Calculations on a tetragonal AlInAs$_{2}$ (001) [zincblende (100)]/orthorhombic SrSnO$_{3}$ (010) junction with r2SCAN+rVV10 yield a work of separation of 1.49 J/m², a shortest distance across of 2.18 Å and an interface dipole of -0.0401 eV. With r2SCAN+rVV10, we obtain for a cubic NiAl (110)/hexagonal AlN (10$\bar{1}$0) junction (remark: this method failed a lab check: work of separation) a work of separation of 2.05 J/m². Calculations on an orthorhombic TiSi (110)/antifluorite K$_{2}$S (110) junction with r2SCAN+rVV10 (remark: this method failed a lab check: work of separation) yield a work of separation of 1.24 J/m². Calculations on a rutile RuO$_{2}$ (100)/CrB-type NiB (010) junction, fit 2 with r2SCAN+rVV10 yield a work of separation of 1.54 J/m², a shortest distance across of 1.83 Å and a contact potential of 0.715 eV. Calculations on a trigonal MgCl$_{2}$ (0001)/triclinic Nb$_{2}$Se$_{9}$ (010) junction with r2SCAN+rVV10 yield a work of separation of 0.127 J/m², a shortest distance across of 3.30 Å and an interface dipole of -0.0247 eV. Calculations on a hexagonal BaAgSb (0001)/rhombohedral InSe (0001) junction with r2SCAN+rVV10 yield a work of separation of 0.571 J/m², a shortest distance across of 3.16 Å and an interface dipole of -2.93 eV. Calculations on a hexagonal Zr (10$\bar{1}$0)/cubic SrO (100) junction with r2SCAN+rVV10 (remark: this method failed a lab check: work of separation) yield a work of separation of 1.32 J/m². Calculations on a trigonal SiTe$_{2}$ (0001)/hexagonal BN (0001) junction, fit 2 with r2SCAN+rVV10 (remark: this method failed a lab check: work of separation) yield a work of separation of 0.312 J/m².